First-principles data

PBEsol ΔSCF on r²SCAN+rVV10 geometries run on Ru(0001)-(2×2) with 0.25 ML of O in hcp sites, Si atom (bonded to 4 C) of intact adsorbed SiMe4, coverage = 0.99/nm2 (remark: not checked against measurements; the hole is probably overscreened in this small cell) finished: core-level Si 2p3/2 binding-energy shift (relative to Si bonded to 4 C in gaseous SiMe4, after adding the adsorbate-free surface's work function) = -0.49 eV
r²SCAN ΔSCF on r²SCAN+rVV10 geometries run on bare TiN(100), Si atom (in H9NSi3; bonded to 4 H and N, and to N of the surface) of reacted trisilylamine (rearranged), coverage 0.86 per nm² (remark: not checked against measurements; other products may be lower) finished: core-level Si 2p3/2 binding-energy shift (relative to Si bonded to 3 H and N in gaseous SiH3(NSi2H6), after adding the adsorbate-free surface's work function) = -2.95 eV, initial-state part of the Si 2p3/2 shift (relative to Si bonded to 3 H and N in gaseous SiH3(NSi2H6), after adding the adsorbate-free surface's work function) = -0.27 eV, final-state (screening) part of the Si 2p3/2 shift (relative to Si bonded to 3 H and N in gaseous SiH3(NSi2H6), after adding the adsorbate-free surface's work function) = -2.68 eV
HSE06 ΔSCF on r²SCAN+rVV10 geometries run on amorphous HfO₂ surface at a coverage of 6.7 OH per nm², Si atom (in Cl5Si2; bonded to 3 Cl and Si) of reacted Si2Cl6 (split into Cl5Si2 (on O) and Cl (with no bond to the surface)), coverage = 0.84/nm2 (remark: not checked against measurements; one small patch, and a learned potential made the glass; other products may be lower) finished: core-level Si 2p3/2 binding-energy shift (relative to Si bonded to 3 Cl and Si in gaseous Si2Cl6) = -1.73 eV
PBEsol ΔSCF on r²SCAN+rVV10 geometries run on clean (010)-oriented NiSi surface (Pnma convention, b shorter than a and c), Si atom (in I2Si; bonded to 2 I, and to 2 Si of the surface) of reacted SiI4 (split into I2Si (on Ni and Si) and 2 × I (on Ni and Si)), coverage = 0.89/nm2 (remark: not checked against measurements; the thin slab distorts; the surface is metastable, as it has a lower form; other products may be lower) finished: core-level Si 2p3/2 binding-energy shift (relative to Si bonded to 4 I in gaseous SiI4, after adding the adsorbate-free surface's work function) = -3.72 eV
r²SCAN ΔSCF on r²SCAN+rVV10 geometries run on Mo(110)-(2×1) with 0.5 ML of O in threefold hollow sites, Si atom (bonded to 3 H, and to 2 Mo of the surface) of intact adsorbed Si2H6, coverage = 0.89/nm2 (remark: not checked against measurements; partly dissociated, with a bond stretched by over 18%) finished: core-level Si 2p3/2 binding-energy shift (relative to Si bonded to 3 H and Si in gaseous Si2H6, after adding the adsorbate-free surface's work function) = -2.10 eV, initial-state part of the Si 2p3/2 shift (relative to Si bonded to 3 H and Si in gaseous Si2H6, after adding the adsorbate-free surface's work function) = 0.88 eV, final-state (screening) part of the Si 2p3/2 shift (relative to Si bonded to 3 H and Si in gaseous Si2H6, after adding the adsorbate-free surface's work function) = -2.98 eV
HSE06 ΔSCF on r²SCAN+rVV10 geometries run on clean (0001)-oriented α-Al₂O₃ surface, Si atom (bonded to 2 C and 2 N) of intact adsorbed SiMe2(NMe2)2, coverage = 0.73/nm2 (remark: not checked against measurements; at best metastable, as a reacted form is lower) finished: core-level Si 2p3/2 binding-energy shift (relative to Si bonded to 2 N and 2 C in gaseous SiMe2(NMe2)2) = 1.57 eV
r²SCAN ΔSCF on r²SCAN+rVV10 geometries run on α-cristobalite SiO₂(101) surface with 4.9 single silanol groups per nm², Si atom (in Cl2Si; bonded to 2 Cl, and to O of the surface) of the adsorbed product of the step O-Si(nPr)Cl2* + H → O-SiCl2* + C3H8 (earlier: Si(nPr)Cl3 binds at O-H and loses Cl as HCl), coverage = 0.61/nm2 (remark: not checked against measurements; the product may have lower forms) finished: core-level Si 2p3/2 binding-energy shift (relative to Si bonded to C and 3 Cl in gaseous Si(nPr)Cl3) = -0.02 eV, initial-state part of the Si 2p3/2 shift (relative to Si bonded to C and 3 Cl in gaseous Si(nPr)Cl3) = 0.37 eV, final-state (screening) part of the Si 2p3/2 shift (relative to Si bonded to C and 3 Cl in gaseous Si(nPr)Cl3) = -0.39 eV
r²SCAN ΔSCF on r²SCAN+rVV10 geometries run on pristine RuAl (110) facet, Si atom (bonded to 3 H and N) of intact adsorbed SiH3(NMe2), coverage = 1.00/nm2 (remark: not checked against measurements; at best metastable, as a reacted form is lower) finished: core-level Si 2p3/2 binding-energy shift (relative to Si bonded to 3 H and N in gaseous SiH3(NMe2), after adding the adsorbate-free surface's work function) = -0.74 eV, initial-state part of the Si 2p3/2 shift (relative to Si bonded to 3 H and N in gaseous SiH3(NMe2), after adding the adsorbate-free surface's work function) = 1.46 eV, final-state (screening) part of the Si 2p3/2 shift (relative to Si bonded to 3 H and N in gaseous SiH3(NMe2), after adding the adsorbate-free surface's work function) = -2.20 eV
HSE06 ΔSCF on r²SCAN+rVV10 geometries run on AlN(0001) slab with a mixed top termination of 75% Al–NH₂ and 25% Al–NH₃, Si atom (in Cl5Si2; bonded to 3 Cl and Si) of reacted Si2Cl6 (split into Cl5H2NSi2 (with NH2 from the slab, with no bond to the surface) and Cl (on Al)), coverage = 1.00/nm2 (remark: not checked against measurements; the slab has an unscreened polarization field; other products may be lower) finished: core-level Si 2p3/2 binding-energy shift (relative to Si bonded to 3 Cl and Si in gaseous Si2Cl6) = -1.85 eV
r²SCAN ΔSCF on r²SCAN+rVV10 geometries run on hydrogen-passivated Ge(100)-2×1 surface with a single H on every dimer atom, Si atom (in C3H9Si; bonded to 3 C, and to Ge of the surface) of the adsorbed product of the step Ge-H* + SiMe3(NMe2) → Ge-SiMe3* + HNMe2, coverage = 0.78/nm2 (remark: not checked against measurements; the product may have lower forms) finished: core-level Si 2p3/2 binding-energy shift (relative to Si bonded to N and 3 C in gaseous SiMe3(NMe2)) = -1.35 eV, initial-state part of the Si 2p3/2 shift (relative to Si bonded to N and 3 C in gaseous SiMe3(NMe2)) = 0.76 eV, final-state (screening) part of the Si 2p3/2 shift (relative to Si bonded to N and 3 C in gaseous SiMe3(NMe2)) = -2.11 eV
PBEsol ΔSCF on r²SCAN+rVV10 geometries run on clean Al(111) surface, Si atom (in C2H6Si; bonded to 2 C, and to 2 Al of the surface) of the adsorbed product of the step SiMe3* → SiMe2* + Me* (earlier: SiMe3(NMe2) dissociates at its bond to NMe2), coverage = 0.91/nm2 (remark: not checked against measurements; the product may have lower forms) finished: core-level Si 2p3/2 binding-energy shift (relative to Si bonded to N and 3 C in gaseous SiMe3(NMe2), after adding the adsorbate-free surface's work function) = -2.46 eV
r²SCAN ΔSCF on r²SCAN+rVV10 geometries run on bare C54-TiSi2(001), Si atom (in Cl3Si; bonded to 3 Cl, and to Si of the surface) of reacted SiCl4 (split into Cl3Si (on Si and Ti) and Cl (on Ti)), coverage 0.64 per nm² (remark: not checked against measurements; the thin slab distorts; the surface is metastable, as it has a lower form; other products may be lower) finished: core-level Si 2p3/2 binding-energy shift (relative to Si bonded to 4 Cl in gaseous SiCl4, after adding the adsorbate-free surface's work function) = -4.30 eV, initial-state part of the Si 2p3/2 shift (relative to Si bonded to 4 Cl in gaseous SiCl4, after adding the adsorbate-free surface's work function) = -1.34 eV, final-state (screening) part of the Si 2p3/2 shift (relative to Si bonded to 4 Cl in gaseous SiCl4, after adding the adsorbate-free surface's work function) = -2.96 eV